Computed values

With DFT-PBE, we obtain for the (010) surface of SiSn (space group Imm2) (7.4 Å film, hydrogen-capped) a surface energy relative to the bulk and H2 molecules of 0.224 J/m².